Crystal; Case; Functional; Remark; Result
amorphous Si3N4 surface with 4.3 NH2 nm⁻² and 4.3 NH nm⁻²; "reaction [C8H17O3P]H* + HfCl4 → [C8H17O3P]HfCl3* + HCl at a full inhibitor layer of octylphosphonic acid (bound by OctPO3H2 + NH2* → PC8H18O3* + NH3; 4.3 per nm²), 1.16 nm² supercell, gas pressure 10 Pa"; transition-state theory on r2SCAN+rVV10; "not checked against measurements; from a constrained structure, not a true saddle; its edge-sharing tetrahedra may be unusually reactive; one patch of a glass that a learned potential made; the slab has a lower form; the top may be a constrained point on the way into the layer; with estimated vibrations"; "Arrhenius activation energy Ea with the adsorbed state as initial state, T = 250 °C 1.49 eV; log10 of the prefactor of the reaction from the adsorbed state in s⁻¹ at 250 °C 11.1; base-10 logarithm of the unimolecular rate constant from the adsorbed state in s⁻¹ at 250 °C -3.2; log10 γ (γ = reaction probability per collision) at 250 °C -16.6"
Pt(111) (clean surface); "reaction [C4H9O3P]H* + MoCl5 → [C4H9O3P]MoCl4* + HCl at a full inhibitor layer of butylphosphonic acid (bound by BuPO3H2 → PC4H10O3* + ½ H2; 4.8 per nm²), lateral cell area: 1.67 nm²"; optB88-vdW//r2SCAN+rVV10; "not checked against measurements; a chelated product may be lower"; energy of the separated products relative to the separated reactants 0.43 eV
amorphous HfO2 with 6.7 OH per nm²; SiH3Cl adsorbed, 1.19 nm² cell, gas at 10 Pa; transition-state theory on HSE06-D3(BJ)//r2SCAN+rVV10; "not checked against measurements; one patch of a glass that a learned potential made"; log10 θ_mol,eq (fractional, non-reactive) at 250 °C -5.7
Si0.5Ge0.5(100)-(2×1):H (1 H per dimer atom); (cyclopentadienyl)tris(dimethylamido)hafnium adsorbed, lateral cell area: 1.22 nm²; ωB97M-V//r2SCAN+rVV10; "not checked against measurements; one random arrangement of the alloy"; molecular ΔE_ads (negative for binding) -0.81 eV
Mo(110) (clean surface); "reaction MoF6 → MoF4* + F* + F* at a full inhibitor layer of butylphosphonic acid (bound by BuPO3H2 → PC4H10O3* + ½ H2; 5.9 per nm²), less one molecule per cell,, lateral cell area: 1.54 nm²"; optB88-vdW//r2SCAN+rVV10; "not checked against measurements; its electronic state is in doubt; other bonds change too; the reference layer relaxed to a lower form; the top may be a constrained point on the way into the layer"; saddle-point energy relative to the isolated reactants 1.28 eV
hydroxylated m-ZrO2(-111) slab carrying 4.5 bridging OH per nm²; "reaction [C4H9S]* + Zr(NMe2)4 → NMe2* + [C4H9S]Zr(NMe2)3 (Zr(NMe2)4 = tetrakis(dimethylamido)zirconium) at a full inhibitor layer of butanethiol (bound by BuSH + OH* → C4H9S* + H2O; 3.0 per nm²), 1.33 nm² supercell, gas pressure 10 Pa"; transition-state theory on rev-vdW-DF2//r2SCAN+rVV10; "not checked against measurements; no saddle was found; the adsorbed product is only the whole precursor, with a bridging ligand; the products lie above the transition state; with estimated vibrations"; "lg(r_net / s⁻¹) per site, competing pathways excluded, T = 150 °C -4.8; lg(r_net / s⁻¹) per site, competing pathways excluded, T = 250 °C -3.2; lg(r_net / s⁻¹) per site, competing pathways excluded, T = 350 °C -2.1"
bare TiN(100) surface; "reaction [C6H6N]* + LaCp3 → C5H5* + [C6H6N]La(C5H5)2 (LaCp3 = tris(cyclopentadienyl)lanthanum) at a full inhibitor layer of aniline (bound by aniline → C6H6N* + ½ H2; 4.5 per nm²), 1.78 nm² supercell, gas pressure 10 Pa"; transition-state theory on rev-vdW-DF2//r2SCAN+rVV10; "not checked against measurements; an inhibitor lifts off the surface, over an unknown barrier; from a constrained structure, not a true saddle; its electronic state is in doubt; the final products' energy is unknown; with estimated vibrations"; "lg(r_net / s⁻¹) per site, competing pathways excluded, T = 150 °C -29.7; lg(r_net / s⁻¹) per site, competing pathways excluded, T = 250 °C -24.3; lg(r_net / s⁻¹) per site, competing pathways excluded, T = 350 °C -20.5"
amorphous Al2O3 with 7.2 OH per nm²; "reaction [C2H5S2]* + MoCl5 → Cl* + [C2H5S2]MoCl4 at a full inhibitor layer of 1,2-ethanedithiol (bound by ethanedithiol + OH* → C2H5S2* + H2O; 2.7 per nm²), 1.11 nm² cell"; r2SCAN+rVV10; "not checked against measurements; one patch of a glass that a learned potential made; the slab has a lower form"; reaction energy before product desorption, relative to the separated reactants -1.77 eV